Crystal	Symmetry	Theory	Result
Ac1 Br1 Ge1 Mg1	R-3m	r2SCAN+rVV10 shifted to the HSE06 gap	computed blueshift of the absorption onset from the bandgap 0.21 eV; direct absorption onset at α = 10 μm⁻¹ 2.08 eV; direct-transition absorption coefficient α(589 nm) 12 per μm; ideal PCE at 0.5 μm absorber thickness (direct transitions only) 25.8 %
Sr4P	Fdd2	r2SCAN+rVV10	on-site magnetic moment m_P 0.04 Bohr magnetons
C$_6$H$_6$Cl$_2$N$_2$OPd	P2$_1$/c	r2SCAN+rVV10	zz component of the O electric-field-gradient tensor in its principal axis system 21.1 ×10²¹ V/m²; electric field gradient asymmetry η at the oxygen nucleus 0.71; O quadrupolar coupling constant C$_Q$ (absolute value) 13.1 MHz; highest zero-field quadrupole resonance frequency of the O nuclei 3.63 MHz
Al3 Ga2 Sn1 Sr5	P-6m2	r2SCAN meta-GGA	absorptive part of the interband relative permittivity at 3 eV 13; absorptive part of the interband relative permittivity at 5 eV 5.7